First-principles data

Task: estimate the MACE-MPA-0+D3(BJ) (machine-learned potential) result for monoclinic Rb2In2As2O (C2/m, No. 12).
Answer: bulk modulus B 33 GPa

Q: What does PET-OMat-S (machine-learned potential) give for orthorhombic MnAl5Cd (Ama2, No. 40)?
A: The bulk modulus B is 81 GPa.

Q: What does HSE12 give for rhombohedral BaB2GeO6 (R-3, No. 148)?
A: The bulk modulus B is 125 GPa.

Q: What does DFT-PBEsol give for trigonal Hf10Ga6N (P-31m, No. 162)?
A: The bulk modulus B is 137 GPa.

Task: estimate the DFT (LDA) result for tetragonal CuIrIn4 (P4/mmm, No. 123).
Answer: bulk modulus B 99 GPa

Task: estimate the DFT-PBEsol result for tetragonal Pt2CuGa (P4/mmm, No. 123).
Answer: bulk modulus B 220 GPa

Q: What does PET-MAD-S 1.6 (machine-learned potential) give for Sc2AlIn3Te8 (C2/m)?
A: The bulk modulus B is 42 GPa.

Q: What does PET-OMAD-S (machine-learned potential) give for orthorhombic Sr3Pd3GaSn2 (Amm2, No. 38)?
A: The bulk modulus B is 63 GPa.

Q: What does DFT-PBEsol give for monoclinic CaPb2SnTeS3 (Pm, No. 6)?
A: The bulk modulus B is 47 GPa.

Task: estimate the DFT-PBEsol result for monoclinic Ti2NbC (C2/m, No. 12).
Answer: bulk modulus B 160 GPa

Task: estimate the MACE-MPA-0 (machine-learned potential) result for rhombohedral Fe2Co2Al (R-3m, No. 166).
Answer: bulk modulus B 205 GPa

Q: What does DFT-PBEsol give for orthorhombic BaPtZn3 (Cmc21, No. 36)?
A: The bulk modulus B is 57 GPa.

Task: estimate the DFT-r2SCAN result for orthorhombic ordered Cd0.75Hg0.25Se0.5S0.5 (Amm2, No. 38).
Answer: bulk modulus B 56 GPa

Task: estimate the MACE-MPA-0 (machine-learned potential) result for monoclinic RhNi3Pt (Cm, No. 8).
Answer: bulk modulus B 218 GPa

Q: What does PET-OMat-S (machine-learned potential) give for monoclinic Ga6PNAs3Sb (Pm, No. 6)?
A: The bulk modulus B is 64 GPa.

Task: estimate the DFT-r2SCAN result for monoclinic CdHg6SeTe2S4 (Cm, No. 8).
Answer: bulk modulus B 49 GPa

Q: What does PET-OMAD-S (machine-learned potential) give for K4AuBr2Cl (P2/m)?
A: The bulk modulus B is 13 GPa.

Q: What does DFT-PBEsol give for orthorhombic RbKPtTe2 (Imm2, No. 44)?
A: The bulk modulus B is 25 GPa.

Q: What does MACE-MPA-0 (machine-learned potential) give for In3Al4P2As5 (Cm)?
A: The bulk modulus B is 70 GPa.

Q: What does PET-OMat-S (machine-learned potential) give for hexagonal Y2Fe3Si (P63/mmc, No. 194)?
A: The bulk modulus B is 79 GPa.

Q: What does DFT-PBEsol give for hexagonal Nb4B2SnAs (P-6m2, No. 187)?
A: The bulk modulus B is 182 GPa.

Task: estimate the DFT-PBEsol result for orthorhombic Hf2TiIrO8 (Cmm2, No. 35) (remark: doubtful).
Answer: bulk modulus B 239 GPa

Q: What does DFT-r2SCAN give for ZrTiWSi2 (Cmmm)?
A: The bulk modulus B is 184 GPa.

Q: What does DFT-PBEsol give for orthorhombic Ti15In6BiAs2 (Fmmm, No. 69)?
A: The bulk modulus B is 119 GPa.

Task: estimate the PET-MAD-S 1.6+D3(BJ) (machine-learned potential) result for trigonal HgZn2S2Se (P3m1, No. 156).
Answer: bulk modulus B 64 GPa

Task: estimate the DFT (LDA) result for tetragonal AlGaTeSe4 (I-4, No. 82).
Answer: bulk modulus B 29 GPa

Task: estimate the DFT-PBEsol result for Ca3SnSe4 (Pm-3m).
Answer: bulk modulus B 54 GPa

Task: estimate the PET-OMAD-S (machine-learned potential) result for Ir4CuAlGa2 (Amm2).
Answer: bulk modulus B 228 GPa

Q: What does DFT-r2SCAN give for cubic Lu6Al2N (Fm-3m, No. 225)?
A: The bulk modulus B is 74 GPa.

Task: estimate the PET-OMAD-S (machine-learned potential) result for Ge2Si7C (R3m).
Answer: bulk modulus B 92 GPa

Q: What does PET-OMAD-S (machine-learned potential) give for orthorhombic Ag2SiSSe2 (Cmc21, No. 36)?
A: The bulk modulus B is 54 GPa.

Task: estimate the DFT-PBEsol result for trigonal Zr2C (P-3m1, No. 164).
Answer: bulk modulus B 120 GPa